Simulation summary

Crystal, Space group, System, Functional, Remark, Result
hexagonal Cs4Na2BiSb, "P-6m2, hexagonal", 121Sb nuclear gamma resonance (NGR) spectrum, r2SCAN+rVV10, -, isomer shift against InSb (Sb) 0.85 mm/s; quadrupole coupling (Sb) 1.82 mm/s; field gradient Vzz (Sb) -4.16 ×10²¹ V/m²; field gradient's asymmetry (Sb) 0.00
orthorhombic Ba3H5Cl, "Cmcm, orthorhombic", -, r2SCAN shifted to the HSE06 gap, -, onset of direct absorption at 1 per μm 3.81 eV; calculated onset above band gap 0.43 eV; onset of direct absorption at 10 per μm 4.17 eV; direct absorption at 589 nm 0.00 per μm; efficiency of an ideal solar cell 0.5 μm thick by direct absorption 0.4 %
cubic Cs2LiCmCl6, "Fm-3m, cubic", -, r2SCAN+rVV10, -, calculated band gap 4.0 eV
rhombohedral HfTiCN, "R3m, rhombohedral", -, r²SCAN, -, field gradient Vzz (Hf) 1.43 ×10²¹ V/m²; field gradient's asymmetry (Hf) 0.00; quadrupole coupling size (Hf) 117 MHz; highest NQR line (Hf) 25.0 MHz; field gradient Vzz (Ti) -0.07 ×10²¹ V/m²; field gradient's asymmetry (Ti) 0.00
trigonal SrAs2O6, "P-31m, trigonal", -, r²SCAN, -, elastic constant (C11) 297 GPa; elastic constant (C12) 113 GPa; elastic constant (C13) 57.9 GPa; elastic constant (C33) 157 GPa; elastic constant (C44) 49.1 GPa; elastic constant (C15) 24.0 GPa
rhombohedral CaRhIr2Al4, "R-3m, rhombohedral", -, r²SCAN, -, mean Bader basin volume (Ca) 14.3 Å³; mean Bader basin volume (Rh) 20.2 Å³; mean Bader basin volume (Ir) 34.1 Å³; mean Bader basin volume (Al) 7.7 Å³
tetragonal Ba3Tc2O7, "I4/mmm, tetragonal", -, r²SCAN, -, "electrons per atom (filled shells, Ba 5p) 5.9; band centre from the valence band top (filled shells, Ba 5p) -11.98 eV; electrons per atom (filled shells, Tc 4d) 4.8; band centre from the valence band top (filled shells, Tc 4d) -3.54 eV; electrons per atom (filled shells, O 2p) 5.1; band centre from the valence band top (filled shells, O 2p) -3.59 eV"
triclinic K4GeSiSe6, "P1, triclinic", -, r2SCAN+rVV10, -, mean Bader charge (K) 0.82 e; mean Bader charge (Ge) 1.04 e; mean Bader charge (Si) 2.22 e; mean Bader charge (Se) -1.09 e
hexagonal YFe, "P6_3/mmc, hexagonal", -, r2SCAN+rVV10, -, log moment slope with log volume 0.73; hydrostatic bulk modulus 58.5 GPa
Sc3OsC4, C2/m, -, r²SCAN, -, mean interband ε2 from 800 to 2500 nm 12
monoclinic Y2GaAl, "P2_1/m, monoclinic", -, r²SCAN, -, nearest neighbours (Ga–Al) 2.60 Å; nearest neighbours (Y–Ga) 3.06 Å
orthorhombic AgBiCo2F8, "Cmmm, orthorhombic", -, HSE, -, calculated band gap 3.9 eV
Nd(NH2SO3)3·2H2O, P-1, -, r2SCAN+rVV10 shifted to the HSE06 gap, 4f levels left out, onset of direct absorption at 1 per μm 7.57 eV; calculated onset above band gap 0.11 eV; onset of direct absorption at 10 per μm 7.84 eV; direct absorption at 589 nm 0.00 per μm; efficiency of an ideal solar cell 0.5 μm thick by direct absorption 0.0 %
Ba2La4Bi3N2, I4/mmm, -, r2SCAN+rVV10, -, field gradient Vzz (Ba) -7.43 ×10²¹ V/m²; field gradient's asymmetry (Ba) 0.00; quadrupole coupling size (Ba) 42.4 MHz; highest NQR line (Ba) 21.2 MHz; field gradient Vzz (La) -25.9 ×10²¹ V/m²; field gradient's asymmetry (La) 0.34
tetragonal Sc4RuGa, "P4/mmm, tetragonal", -, r²SCAN, -, field gradient Vzz (Ru) 2.78 ×10²¹ V/m²; field gradient's asymmetry (Ru) 0.00; quadrupole coupling size (Ru) 31.0 MHz; highest NQR line (Ru) 9.29 MHz; field gradient Vzz (Ga) -5.59 ×10²¹ V/m²; field gradient's asymmetry (Ga) 0.00
tetragonal Ba4Mg3, "I4/mmm, tetragonal", -, r²SCAN, -, mean Bader charge (Ba) 0.66 e; mean Bader charge (Mg) -0.88 e
tetragonal BeZnGe2As4, "I-42m, tetragonal", -, GW (G₀W₀@HSE06), -, calculated least direct gap 1.00 eV; quasiparticle weight at valence top 0.78; quasiparticle weight at conduction bottom 0.79
cubic Cs2NaAmCl6, "Fm-3m, cubic", -, r2SCAN+rVV10 shifted to the HSE06 gap, -, onset of direct absorption at 10 per μm 6.74 eV; direct absorption at 589 nm 0.00 per μm; efficiency of an ideal solar cell 0.5 μm thick by direct absorption 1.4 %
Ba3SiO5, P-43m, -, r²SCAN, -, shear modulus 31.2 GPa; Young's modulus 83.0 GPa; Poisson ratio 0.33; density 5.22 g/cm³; hydrostatic bulk modulus 81.3 GPa; universal anisotropy index 0.24
trigonal Rb2SeF6, "P-3m1, trigonal", -, r²SCAN, -, mean Bader charge (Rb) 0.92 e; mean Bader charge (Se) 2.31 e; mean Bader charge (F) -0.69 e
tetragonal CrSnAsO6, "P4_2nm, tetragonal", -, r2SCAN+U, -, distance to the next valence band of its spin 0.00 eV
orthorhombic Ag3VSe2S2, "Cmm2, orthorhombic", -, r2SCAN+rVV10, -, mean Bader basin volume (Ag) 22.7 Å³; mean Bader basin volume (V) 10.3 Å³; mean Bader basin volume (Se) 34.5 Å³; mean Bader basin volume (S) 29.3 Å³
Ba4Ta2O9, P63/m, -, GW (G₀W₀@r2SCAN), -, calculated least direct gap 6.13 eV; quasiparticle weight at valence top 0.77; quasiparticle weight at conduction bottom 0.85; calculated band gap with spin-orbit coupling 6.08 eV; calculated least direct gap with spin-orbit coupling 6.12 eV
orthorhombic NaLi2MnO4, "Pmn2_1, orthorhombic", -, HSE, -, sizes of the largest moments within atomic spheres (Mn) 1.60 μB
Tl2PbTa2O7, I4/mmm, -, r²SCAN, -, "electrons per atom (filled shells, Pb 6p) 0.8; band centre from the valence band top (filled shells, Pb 6p) -3.62 eV; electrons per atom (filled shells, Ta 5d) 2.3; band centre from the valence band top (filled shells, Ta 5d) -4.22 eV; electrons per atom (filled shells, O 2p) 4.9; band centre from the valence band top (filled shells, O 2p) -2.68 eV"
monoclinic Mg3Ag4Ga4, "C2/m, monoclinic", -, r²SCAN, -, formation energy -0.1 eV per atom
VMn6Ge, P4/mmm, -, r²SCAN, -, net magnetic moment 0.5 μB per atom
hexagonal LiCdF3, "P6_322, hexagonal", -, r²SCAN, -, mean Bader basin volume (Li) 2.8 Å³; mean Bader basin volume (Cd) 14.5 Å³; mean Bader basin volume (F) 14.2 Å³
trigonal Ce6CdSi2S14, "P3, trigonal", -, r²SCAN, -, electron density of states mass 7.6 m_e; effective density of conduction states at 300 K 5.3e+20 per cm³; distance to the next conduction band of its spin 0.00 eV; distance to the conduction bottom of the other spin 0.26 eV; hole density of states mass 24 m_e; effective density of valence states at 300 K 2.9e+21 per cm³
orthorhombic La12Co5Sb, "Immm, orthorhombic", -, r²SCAN, -, formation energy -0.2 eV per atom
NaB3H8, Pmn21, -, r2SCAN+rVV10, -, electron mass (along c) 1.4 m_e; electron mass (along a) 1.5 m_e; electron mass (along b) 4.1 m_e
orthorhombic IrGa2Sn, "Cmcm, orthorhombic", -, r²SCAN, -, mean interband ε2 from 800 to 2500 nm 30